First-principles data

the gas-phase reaction WF4 + SiH4 → WHF3 + SiH3F was studied in transition-state theory on r2SCAN-D4//PBE0-D3(BJ) (remark: not checked against measurements; the products need a change of spin; oxidative addition wasn't searched), where its log10 of the rate per molecule in s⁻¹ under 100 Pa of the co-reactant (200 °C) equals -1.9, its log10 of the rate per molecule in s⁻¹ under 100 Pa of the co-reactant (300 °C) equals -1.1 and its log10 of the rate per molecule in s⁻¹ under 100 Pa of the co-reactant (400 °C) equals -0.5.
Within transition-state theory on ωB97M(2)//PBE0-D3(BJ), the gas-phase reaction MoCl4(PMe3)2 + SiH4 → MoHCl3(PMe3)2 + SiH3Cl (remark: not checked against measurements; oxidative addition wasn't searched) is found to have a log10 of the rate per molecule in s⁻¹ under 100 Pa of the co-reactant (200 °C) of -15.3, a log10 of the rate per molecule in s⁻¹ under 100 Pa of the co-reactant (300 °C) of -12.4 and a log10 of the rate per molecule in s⁻¹ under 100 Pa of the co-reactant (400 °C) of -10.4.
Within transition-state theory on ωB97M-V//PBE0-D3(BJ), the gas-phase reaction BH3 + H2O → BH2(OH) + H2 (remark: not checked against measurements; the barrier from the reactants' complex may be much higher) is found to have a log10 of the rate per molecule in s⁻¹ under 100 Pa of the co-reactant (200 °C) of -0.8, a log10 of the rate per molecule in s⁻¹ under 100 Pa of the co-reactant (300 °C) of -0.1 and a log10 of the rate per molecule in s⁻¹ under 100 Pa of the co-reactant (400 °C) of 0.4.
Within transition-state theory on ωB97M(2)//PBE0-D3(BJ), the gas-phase reaction CrCp2 + HF → CrCpF + CpH (remark: not checked against measurements; a ground state's spin is unsure; the products need a change of spin; the barrier from the reactants' complex may be much higher) is found to have a log10 of the rate per molecule in s⁻¹ under 100 Pa of the co-reactant (200 °C) of -10.4, a log10 of the rate per molecule in s⁻¹ under 100 Pa of the co-reactant (300 °C) of -8.0 and a log10 of the rate per molecule in s⁻¹ under 100 Pa of the co-reactant (400 °C) of -6.3.
Within transition-state theory on ωB97M-V//PBE0-D3(BJ), the gas-phase reaction W(OMe)6 + H2O → W(OH)(OMe)5 + MeOH (remark: not checked against measurements; the barrier from the reactants' complex may be much higher) is found to have a log10 of the rate per molecule in s⁻¹ under 100 Pa of the co-reactant (200 °C) of -5.7, a log10 of the rate per molecule in s⁻¹ under 100 Pa of the co-reactant (300 °C) of -4.5 and a log10 of the rate per molecule in s⁻¹ under 100 Pa of the co-reactant (400 °C) of -3.6.
the gas-phase reaction Si(OiPr)4 + HF → SiF(OiPr)3 + iPrOH was studied in transition-state theory on PBE0-D3(BJ) (remark: not checked against measurements; the barrier from the reactants' complex may be much higher), where its log10 of the rate per molecule in s⁻¹ under 100 Pa of the co-reactant (200 °C) equals -3.3, its log10 of the rate per molecule in s⁻¹ under 100 Pa of the co-reactant (300 °C) equals -2.3 and its log10 of the rate per molecule in s⁻¹ under 100 Pa of the co-reactant (400 °C) equals -1.5.
Within transition-state theory on PBE0-D3(BJ), the gas-phase reaction MoF4 + H2 → MoHF3 + HF (remark: not checked against measurements; oxidative addition wasn't searched) is found to have a log10 of the rate per molecule in s⁻¹ under 100 Pa of the co-reactant (200 °C) of -8.7, a log10 of the rate per molecule in s⁻¹ under 100 Pa of the co-reactant (300 °C) of -6.4 and a log10 of the rate per molecule in s⁻¹ under 100 Pa of the co-reactant (400 °C) of -4.7.
the gas-phase reaction NbBr5 + NH3 → NbBr4(NH2) + HBr was studied in transition-state theory on ωB97M(2)//PBE0-D3(BJ) (remark: not checked against measurements; the barrier from the reactants' complex may be much higher), where its log10 of the rate per molecule in s⁻¹ under 100 Pa of the co-reactant (200 °C) equals -2.3, its log10 of the rate per molecule in s⁻¹ under 100 Pa of the co-reactant (300 °C) equals -1.5 and its log10 of the rate per molecule in s⁻¹ under 100 Pa of the co-reactant (400 °C) equals -0.9.